Calculations on Cd-doped m-Hf0.5Zr0.5O2 (P21/c), 3.12 cat% Cd, with 1.56% compensating O vacancies (zero stress, one Zr16Hf15CdO63 special quasirandom structure (SQS)) with DFT-HSE06 (remark: not checked against measurements) yield an orientationally averaged ε_∞ of 4.36. Calculations on La-doped, O-deficient tetragonal HfO2 (P42/nmc) with La on 6.25% of cation sites and compensating vacancies on 1.56% of O sites (zero stress, one Hf30La2O63 special quasirandom structure (SQS)) with DFT (LDA) (remark: not checked against measurements; the tetragonal cell is distorted, and is tetragonal only on average) yield an orientationally averaged ε_∞ of 5.16. With r2SCAN+rVV10, we obtain for P42/nmc-phase HfO2 (tetragonal) (film constrained in plane to the (001) net of the polar phase, biaxially strained by -2%, in its own energetically favored orientation) (remark: not checked against measurements) an orientationally averaged ε_∞ of 4.77. Calculations on tetragonal (P42/nmc) ZrO2 with Dy on 6.25% of the cation sites and compensating vacancies on 1.56% of the O sites (stress-free, one quasi-random Zr30Dy2O63 cell) with DFT-PBEsol (remark: not checked against measurements) yield an orientationally averaged ε_∞ of 5.52. With DFT (LDA), we obtain for the polar Pca2₁ phase of HfO2 with 6.25 cat.% V and N on 3.12% of anion sites (zero stress, one Hf30V2O62N2 special quasirandom structure (SQS)) (remark: not checked against measurements) an orientationally averaged ε_∞ of 5.45. Calculations on t-phase Hf0.5Zr0.5O2 (space group P42/nmc) with 25 cation% Ce (zero stress, one Hf12Zr12Ce8O64 special quasirandom structure (SQS)) with DFT-r2SCAN (remark: not checked against measurements; the tetragonal cell is distorted, and is tetragonal only on average) yield an orientationally averaged ε_∞ of 5.43. With DFT-r2SCAN, we obtain for In-doped, O-deficient tetragonal Hf0.5Zr0.5O2 (P42/nmc) with In on 12.5% of cation sites and compensating vacancies on 3.12% of O sites (zero stress, one Hf14Zr14In4O62 special quasirandom structure (SQS)) (remark: not checked against measurements; the tetragonal cell is distorted, and is tetragonal only on average; the cell is held, and may deform if free) an orientationally averaged ε_∞ of 4.80. With DFT-HSE06, we obtain for Sm-doped m-Hf0.5Zr0.5O2 (P21/c), 18.8 cat% Sm, with 4.69% compensating O vacancies (zero stress, one Hf13Zr13Sm6O61 special quasirandom structure (SQS)) (remark: not checked against measurements) an orientationally averaged ε_∞ of 4.24. With r2SCAN+rVV10, we obtain for Ga-doped, O-deficient tetragonal Hf0.5Zr0.5O2 (P42/nmc) with Ga on 6.25% of cation sites and compensating vacancies on 1.56% of O sites (polar-phase (001) in-plane lattice, ε_∥ = -3%, this phase in its lowest-energy epitaxial orientation, single quasirandom Hf15Zr15Ga2O63 supercell) (remark: not checked against measurements) an orientationally averaged ε_∞ of 4.85. Calculations on tetragonal P42/nmc HfO2 co-doped with La on 3.12% of cation sites and F on 1.56% of anion sites (zero stress, one Hf31LaO63F special quasirandom structure (SQS)) with r2SCAN+rVV10 (remark: not checked against measurements; the tetragonal cell is distorted, and is tetragonal only on average) yield an orientationally averaged ε_∞ of 4.71. With r2SCAN+rVV10, we obtain for polar orthorhombic (Pca21) Hf0.5Zr0.5O2 with Lu on 6.25% of the cation sites and Ta on 6.25% of the cation sites (stress-free, one quasi-random Hf14Zr14Lu2Ta2O64 cell) (remark: not checked against measurements) an orientationally averaged ε_∞ of 4.91. Calculations on ZrO2 (polar orthorhombic Pca2₁) doped with Ni on 9.38% of the cation sublattice and charge-balanced by vacancies on 4.69% of O sites (zero stress, one Zr29Ni3O61 special quasirandom structure (SQS)) with DFT-HSE06 (remark: not checked against measurements) yield an orientationally averaged ε_∞ of 4.58.